## ordered IrGe0.5Si0.5 (P2_1), (100) face, d_slab = 9.7 Å
GGA-PBE results
density of states within about 0.2 eV of the Fermi level: 0.400 states/eV per atom

## Ge3Si2C (P3m1)
rVV10 results
density of states within about 0.4 eV of the Fermi level: 0.131 states/eV per atom

## m-hafnium(IV) oxide, (001) face, d_slab = 13.1 Å
GGA-PBE results
surface energy: 1.43 J/m²

## TiTaO4 (I4_1md)
r2SCAN meta-GGA results
density: 7.152 g/cm³
mean distance to the nearest neighbour: 1.970 Å
lattice constant a: 6.664 Å
lattice constant c: 6.123 Å
mean distance from Ti to its 6 nearest neighbours: 2.049 Å

## WMo2 (C2/m), (010) surface, 4.4 Å film
r2SCAN meta-GGA results
remark: doubtful: it includes the strain energy of another functional's geometry
surface energy: 3.09 J/m²

## WMo3S6Se2 (Pmm2), Bi incorporated on the Se sublattice, 1 out of 4
r2SCAN+D3(BJ) results
substitution energy: 2.30 eV

## Zn6P3I2Br (P31m)
DFT-LDA results
hole mass (harmonic mean over directions): 0.246 m_e
energy of mixing from Zn2PI and Zn2PBr in the P3m1 structure: -1.893 meV/atom

## TiTaC2 (R-3m), Mn incorporated on the Ti sublattice, 1 out of 7
PET-OMat-S (machine-learned potential) results
substitution energy: 2.92 eV